## LiPb2InBr6 (R3)
r2SCAN+rVV10 results
theoretical band gap: 2.51 eV

## Al(SH)S (Cmc21)
HSE06 hybrid DFT results
theoretical band gap: 2.83 eV

## AuInS (P21/c)
HSE06 hybrid DFT results
theoretical band gap: 1.38 eV

## HfTiGe (P-62m)
r2SCAN meta-GGA results
theoretical band gap: 0.00 eV

## C32H30N4O4 (P-1)
r2SCAN+rVV10 results
theoretical band gap: 3.53 eV

## AuRhSnSe3 (Cmcm)
HSE06 hybrid DFT results
theoretical band gap: 0.00 eV

## LaRhTe (P63/mmc)
HSE06 hybrid DFT results
theoretical band gap: 0.00 eV

## K4AcNp3O12 (Im-3m)
r2SCAN meta-GGA results
theoretical band gap: 0.49 eV

## Y3Si3O10F (P21/c)
HSE06 hybrid DFT results
theoretical band gap: 7.05 eV

## stannic sulfide (Fd-3m)
HSE06 hybrid DFT results
theoretical band gap: 2.07 eV
expt.: SnS2 (2H): band gap 2.18 eV

## C6H4Cl3CsN2O3 (P21/m)
HSE06 hybrid DFT results
theoretical band gap: 4.45 eV

## LiPaPN (P4/nmm)
HSE06 hybrid DFT results
theoretical band gap: 0.53 eV

## CoNi4Ir (P-1)
r2SCAN meta-GGA results
theoretical band gap: 0.00 eV

## Cu2Cr3HfSe8 (R-3m)
HSE06 hybrid DFT results
theoretical band gap: 0.00 eV

## RbFePaO4 (Imma)
r2SCAN+U results
theoretical band gap: 2.76 eV

## Ba4GdSbO8 (Cmmm)
r2SCAN meta-GGA results
theoretical band gap: 3.34 eV